Computed values

* a-AlOF, reaction Al* + F* + Si(CH3)3(OCH3)(g) → Al(OCH3)* + SiF(CH3)3(g) at a top Al atom (originally bonded to 4 F and 2 O), in a rebuilt form of the surface, 1.39 nm² cell: ωB97M-V//r2SCAN+rVV10 (remark: not checked against measurements; one site of one small amorphous model) reaction energy of the ligand's uptake -0.48 eV
* clean Mo(110), O atom (bonded to H and C, and to 2 Mo of the surface) of intact adsorbed hexafluoroacetylacetone (enol), coverage 0.89 per nm²: PBEsol ΔSCF on r2SCAN+rVV10 geometries (remark: its lab check passed, but had no case like this) core-level O 1s binding energy (from the Fermi level, calibrated to one measured line) 533.92 eV
* gas-phase reaction S(OMe)2 → SH(OMe) + HCHO: r2SCAN-D4//PBE0-D3(BJ) (remark: not checked against measurements) activation enthalpy at 298 K (one step) 294.0 kJ/mol
* polar orthorhombic ZrO₂, Ru substitutional on Zr: DFT-HSE06 (remark: less sure for a partly filled d or f shell; the host's gap may be too narrow) transition level above valence band (+2/+1) 0.81 eV, transition level below conduction band (+2/+1) 4.72 eV, transition level above valence band (+1/0) 1.98 eV, transition level below conduction band (+1/0) 3.55 eV, transition level above valence band (0/-1) 2.72 eV, transition level below conduction band (0/-1) 2.80 eV
* Ga-Zn-O in the amorphous phase (Ga:Zn at. ratio 1:1), Zn atom (bonded to 4 O; 3.69 Å from the defect) at an O vacancy holding one H (charge +1; as H on metal; the missing O was bonded to 3 Ga; nearest metals Ga at 1.7 Å, Ga at 2.0 Å, Ga at 2.7 Å, Zn at 3.2 Å and Zn at 3.2 Å): DFT-r2SCAN (remark: such values missed their lab check; a learned potential made the glass) quadrupole coupling C_Q of ⁶⁷Zn 15.3 MHz, field-gradient asymmetry η 0.75
* unsupported 6-cation-layer slab model of the rutile (P42/mnm) TiO₂ (100) surface, bare: one-shot HSE06 on r2SCAN+rVV10 orbitals and geometries (remark: not checked against measurements; one-shot gaps come out too wide in this compound; the k-mesh can miss a band edge) electron affinity (mean of both faces) 4.42 eV, calculated band gap (counting any surface states) 4.2 eV
* amorphous SiO2 with 4.1 OH per nm², carrying the product of O-H* + Ru(dmpd)2 → O-Ru(dmpd)* + Hdmpd, reaction Ru(dmpd)* + H2 → RuH* + Hdmpd, 1.45 nm² cell, gas at 10 Pa: transition-state theory on optB88-vdW//r2SCAN+rVV10 (remark: not checked against measurements; a spin crossing wasn't calculated; one patch of a glass that a learned potential made; the precursor's own reaction is doubtful; the product can fall back, so it assumes a further step that takes 1 s; the slab has a lower form) log10 of the net rate per site in s⁻¹, ignoring competing reactions (150 °C) -9.3, log10 of the net rate per site in s⁻¹, ignoring competing reactions (250 °C) -9.6, log10 of the net rate per site in s⁻¹, ignoring competing reactions (350 °C) -9.8, log10 of the net rate per site in s⁻¹, ignoring competing reactions (450 °C) -9.7
* non-crystalline InGaZnO₄ formed by cooling at 3 kelvin per picosecond, O atom (bonded to 1 In, 1 Ga and 1 Zn; 3.13 Å from the defect) at an O vacancy (charge +2; the missing O was bonded to 1 In and 2 Ga; nearest metals Ga at 2.2 Å, In at 2.5 Å, Ga at 2.7 Å, Ga at 3.2 Å and In at 3.7 Å): LAK on r2SCAN geometries (remark: such values missed their lab check; a learned potential made the glass; includes a lasting rearrangement of the glass) quadrupole coupling C_Q of ¹⁷O 5.81 MHz
* TaSi2 (P6222), interstitial Ru: DFT-r2SCAN (remark: not checked against measurements) solution energy (against bulk Ru) 2.75 eV
* bixbyite In₂O₃ (Ia3̄), La substitutional on In, C2-symmetric In site, neutral, 1e20 defects/cm³: r2SCAN + T-matrix and Boltzmann transport (remark: this method missed its lab check) reduction of the lattice thermal conductivity at 300 K 12 %, added thermal resistivity at 300 K 11 m K/kW
* RhSi (P213), randomly placed Si vacancies, 6.2 per 100 lattice sites, or 12% of the Si sites, atoms at rest, averaged over directions: r2SCAN + Kubo-Greenwood on PBEsol geometries (remark: not checked against measurements; unreliable and perhaps mostly an artifact, as the method gives even the perfect crystal a sizable resistivity; the host has few or slow carriers, so it may be off severalfold) residual resistivity 149 μΩ cm, residual resistivity per defect concentration 24 μΩ cm per % of sites
* Y₄Rh₉Si₅ (R3̄m), r2SCAN structure: r2SCAN+SOC product ρλ of resistivity and mean free path (constant mean free path, along a) 31.6 ×10⁻¹⁶ Ω m², product ρλ of resistivity and mean free path (constant mean free path, along c) 12.0 ×10⁻¹⁶ Ω m², product ρλ of resistivity and mean free path (constant mean free path, from the conductivity's mean over directions) 20.4 ×10⁻¹⁶ Ω m²